Computed values

According to DFT (PBEsol), Ti3O5 in C2/m, No. 12 (+0.5% (100) biaxial strain) has a mean density of states in a window of roughly ±0.4 eV centred on EF of 0.377 states/eV per atom, a strain energy of 0.494 meV/atom and a mean in-plane stress σ∥ (positive = tensile) of 1.825 GPa.

According to DFT (PBEsol), AuZn in R-3m, No. 166 has a mean density of states in a window of roughly ±0.2 eV centred on EF of 0.304 states/eV per atom and a ΔE (vs. P63/mmc phase) of -21.95 meV/atom.

According to PBE+U, Fe2AlO4 in R3m, No. 160 has a lattice parameter a of 5.899 Å and a lattice constant c of 29.34 Å.

At the DFT-LDA level, CdMnSe2 in P3m1, No. 156 shows a net magnetization of 1.25 μB per atom.

At the DFT (PBE) level, InGaN2 in P63mc (at 6 GPa) (remark: doubtful: the gap is so narrow that the bands may be inverted) shows a directionally averaged hole effective mass (harmonic mean) of 0.723 m0.

According to DFT (PBE), VCoSi in F-43m, No. 216 has a computed minimum direct energy gap of 1.059 eV.

At the DFT-LDA level, TiMoN in I-4m2, No. 119 (ε_[001] = +2%, uniaxial) shows a cell volume per atom of 11.6 Å^3/atom.

According to r2SCAN meta-GGA, TiMoGe2Si2 in F222, No. 22 has a mean density of states in a window of roughly ±0.2 eV centred on EF of 0.388 states/eV per atom.